First-principles data

| Compound | Symmetry | Case | Method | Remark | Result |
|---|---|---|---|---|---|
| MgO | Fm-3m | interstitial H next to interstitial H, charge 0, C3v symmetry, local vibrational mode: the highest of 4, mainly a stretch of H-H | RPBE at r2SCAN's lattice | the structure may be metastable in r2SCAN; the structure changed as it relaxed; rough, as the stretch pulls hard on its neighbours | harmonic mode frequency ω (78-site supercell, Brillouin zone sampled at one point) 3549 cm⁻¹ |
| low-cristobalite SiO2(101) (single-silanol coverage: 4.9 nm⁻²) | - | loss peak (mostly the O-H stretch of weakly hydrogen-bonded OH bonded to Si) in the infrared difference spectrum (after less before, reacting groups only, field normal to the surface, 20 cm-1 line width) of the step O-H* + Hf(MeCp)2Me(OMe) → O-Hf(MeCp)2(OMe)* + CH4, computational cell 1.6 nm² in area | r2SCAN+rVV10 | such values missed their lab check in r2SCAN+rVV10; the product may have lower forms | ν̃_harm 3697 cm⁻¹ |
| H-passivated Ge(100)-2×1 surface made up of H–Ge–Ge–H dimers | - | band of the skeletal bend at Mo bonded to Cl, Ge and two O (one mode per cell) at the reacting site after the step Ge-H* + MoO2Cl2 → Ge-MoO2Cl* + HCl, computational cell 1.3 nm² in area | r2SCAN+rVV10 | the product may have lower forms | ν̃_harm 330 cm⁻¹; harmonic wavenumber after deuteration (H → D) 330 cm⁻¹ |
| (2×1) reconstruction of clean Si(001) | - | band of the torsion of SiH2 bonded to Si (mixed with the motion of the slab's own bonds; the lower in wavenumber of 2 such; one mode per cell) at the reacting site after the step Si2H6(g) → Si2H5* + H* (at the two atoms of one dimer (bare Si and bare Ge)), computational cell 2.4 nm² in area | r2SCAN+rVV10 | the product may have lower forms; less sure, as it couples to atoms that were held | ν̃_harm 322 cm⁻¹; harmonic wavenumber after deuteration (H → D) 245 cm⁻¹ |
| NH2/H-terminated AlN(10-10) (one NH2 on each surface Al, one H on each surface N) | - | band of the antisymmetric N-H stretch of weakly hydrogen-bonded NH2 bonded to Al (4 modes per cell) at the reacting site after the step N-H* + MoO2Cl2 → N-MoO2Cl* + HCl, computational cell 0.9 nm² in area | DFT (PBEsol) | the product may have lower forms | intensity-weighted band center in the harmonic approximation 3424 cm⁻¹ |
| β-Si3N4 | P63/m | Mg on Si's site next to P on Si's site, charge 0, C1 symmetry, local vibrational mode: the only one, mainly a stretch of N-P | RPBE at r2SCAN's lattice | - | ν_harm 1203 cm⁻¹ |
| gaseous SiHCl | - | name: chlorosilylene | ωB97X-D3(BJ) | - | harmonic wavenumber of normal mode 1 of 3 in order of increasing frequency 536 cm⁻¹; harmonic wavenumber of normal mode 2 of 3 in order of increasing frequency 834 cm⁻¹; harmonic wavenumber of normal mode 3 of 3 in order of increasing frequency 2063 cm⁻¹ |
| m-hafnium(IV) oxide | - | interstitial oxygen paired with hafnium-site silicon, charge 0, at a 4-fold site of O, C1 symmetry, local vibrational mode: the 2nd highest of 2, mainly a stretch of O-Si | r2SCAN meta-GGA | its lab check passed, but had no case like this; may lie within the host's longitudinal optical band | ν_harm 839 cm⁻¹; harmonic vibrational frequency with silicon-30 substituted for the defect's silicon-28 atom 835 cm⁻¹ |
| β-gallium sesquioxide | C2/m, #12 | hydrogen interstitial paired with oxygen-site nitrogen, charge 0, at a 3-fold site of O, Cs symmetry, local vibrational mode: the 3rd highest of 3, a bend or wag of H across its bond to N | PBEsol at r2SCAN's lattice | - | ν_harm 1183 cm⁻¹ |
| OH-terminated α-Al2O3(0001) with 15.3 bridging OH nm⁻² | - | band of the Si-Cl stretch of Cl bonded to Si (mixed with the motion of the slab's own bonds; one mode per cell) at the reacting site after the step O-H* + SiH2Cl2 → O-SiH2Cl* + HCl, computational cell 1.4 nm² in area | DFT (PBEsol) | such values missed their lab check in r2SCAN+rVV10; the product may have lower forms; less sure, as it couples to atoms that were held | ν̃_harm 476 cm⁻¹ |
| gaseous TaHCl2⁺ | - | doublet, cation of: dichlorohydridotantalum | ωB97X-D3(BJ) | - | harmonic wavenumber of normal mode 1 of 6 in order of increasing frequency 97 cm⁻¹; harmonic wavenumber of normal mode 2 of 6 in order of increasing frequency 289 cm⁻¹; harmonic wavenumber of normal mode 3 of 6 in order of increasing frequency 456 cm⁻¹; harmonic wavenumber of normal mode 4 of 6 in order of increasing frequency 478 cm⁻¹; harmonic wavenumber of normal mode 5 of 6 in order of increasing frequency 620 cm⁻¹; harmonic wavenumber of normal mode 6 of 6 in order of increasing frequency 2016 cm⁻¹ |
| gaseous SbFBr⁺ | - | singlet, cation of: bromofluoroantimony | ωB97X-D3(BJ) | - | harmonic wavenumber of normal mode 1 of 3 in order of increasing frequency 174 cm⁻¹; harmonic wavenumber of normal mode 2 of 3 in order of increasing frequency 334 cm⁻¹; harmonic wavenumber of normal mode 3 of 3 in order of increasing frequency 714 cm⁻¹ |
| monoclinic ZrO2 | P21/c | Sr on Zr's site next to interstitial H, charge -1, C1 symmetry, local vibrational mode: the 2nd highest of 2, a bend or wag of H across its bond to O | HSE06 at r2SCAN's lattice | the structure may be metastable in r2SCAN | ν_harm 1096 cm⁻¹ |
| gaseous TeOCl⁺ | - | singlet, cation of: chlorooxotellurium | ωB97X-D3(BJ) | - | harmonic wavenumber of normal mode 1 of 3 in order of increasing frequency 230 cm⁻¹; harmonic wavenumber of normal mode 2 of 3 in order of increasing frequency 462 cm⁻¹; harmonic wavenumber of normal mode 3 of 3 in order of increasing frequency 996 cm⁻¹ |
| anatase titanium(IV) oxide | - | hydrogen interstitial paired with the hydrogen interstitial, charge +2, C2h symmetry, local vibrational mode: the 3rd highest of 4, shared by the defect's H and H | HSE06 at r2SCAN's lattice | - | ν_harm 967 cm⁻¹ |
| cubic diindium trioxide | - | indium-site germanium paired with oxygen-site carbon, charge +3, C1 symmetry, local vibrational mode: the highest of 4, mainly a stretch of O-C | HSE06 at r2SCAN's lattice | its lab check passed, but had no case like this | ν_harm 1446 cm⁻¹ |
| hexagonal lanthanum sesquioxide | P-3m1, #164 | hydrogen interstitial, charge +1, Cs symmetry, local vibrational mode: the highest of 3, mainly a stretch of O-H | HSE06 at r2SCAN's lattice | the structure may be metastable in r2SCAN; rough, as the stretch pulls hard on its neighbours | ν_harm 3587 cm⁻¹ |
| gaseous TaO2I | - | name: iododioxotantalum | ωB97X-D3(BJ) | - | harmonic wavenumber of normal mode 1 of 6 in order of increasing frequency 121 cm⁻¹; harmonic wavenumber of normal mode 2 of 6 in order of increasing frequency 146 cm⁻¹; harmonic wavenumber of normal mode 3 of 6 in order of increasing frequency 220 cm⁻¹; harmonic wavenumber of normal mode 4 of 6 in order of increasing frequency 346 cm⁻¹; harmonic wavenumber of normal mode 5 of 6 in order of increasing frequency 969 cm⁻¹; harmonic wavenumber of normal mode 6 of 6 in order of increasing frequency 1032 cm⁻¹ |
| gaseous GeFI2⁺ | - | singlet, cation of: fluorodiiodogermyl radical | ωB97X-D3(BJ) | - | harmonic wavenumber of normal mode 1 of 6 in order of increasing frequency 75 cm⁻¹; harmonic wavenumber of normal mode 2 of 6 in order of increasing frequency 134 cm⁻¹; harmonic wavenumber of normal mode 3 of 6 in order of increasing frequency 174 cm⁻¹; harmonic wavenumber of normal mode 4 of 6 in order of increasing frequency 237 cm⁻¹; harmonic wavenumber of normal mode 5 of 6 in order of increasing frequency 382 cm⁻¹; harmonic wavenumber of normal mode 6 of 6 in order of increasing frequency 792 cm⁻¹ |
| wurtzite GaN | P63mc | Cd on Ga's site next to interstitial H, charge 0, Cs symmetry, local vibrational mode: the 3rd highest of 4, a bend or wag of H across its bond to N | RPBE at r2SCAN's lattice | - | ν_harm 960 cm⁻¹ |
| 4H-SiC | P63mc | Ti on Si's site next to interstitial H, 4H polytype, charge +1, Cs symmetry, local vibrational mode: the highest of 2, mainly a stretch of C-H | PBEsol at r2SCAN's lattice | rough, as the stretch pulls hard on its neighbours | ν_harm 3002 cm⁻¹ |
| gaseous AuCl2⁺ | - | triplet, cation of: gold dichloride | ωB97X-D3(BJ) | a ground state's spin is unsure | harmonic wavenumber of normal mode 1 of 4 in order of increasing frequency 78 cm⁻¹; harmonic wavenumber of normal mode 2 of 4 in order of increasing frequency 78 cm⁻¹; harmonic wavenumber of normal mode 3 of 4 in order of increasing frequency 310 cm⁻¹; harmonic wavenumber of normal mode 4 of 4 in order of increasing frequency 371 cm⁻¹ |
| gaseous NH2I⁻ | - | doublet, in loosely held pieces, anion of: iodoamine | ωB97X-D3(BJ) | - | harmonic wavenumber of normal mode 1 of 6 in order of increasing frequency 103 cm⁻¹; harmonic wavenumber of normal mode 2 of 6 in order of increasing frequency 148 cm⁻¹; harmonic wavenumber of normal mode 3 of 6 in order of increasing frequency 347 cm⁻¹; harmonic wavenumber of normal mode 4 of 6 in order of increasing frequency 1566 cm⁻¹; harmonic wavenumber of normal mode 5 of 6 in order of increasing frequency 3363 cm⁻¹; harmonic wavenumber of normal mode 6 of 6 in order of increasing frequency 3452 cm⁻¹ |
| (2×1)-reconstructed Si0.5Ge0.5(100) surface with each dimer atom capped by a single H | - | band of the Si-H stretch of SiH bonded to three Ge (mixed with the Si-H stretch of SiH bonded to two Ge and Si; one mode per cell) at the reacting site before the step Si-H* + Hf(NMe2)4 → Si-Hf(NMe2)3* + HNMe2, computational cell 1.2 nm² in area | rev-vdW-DF2 | one random arrangement of the alloy | ν̃_harm 2080 cm⁻¹ |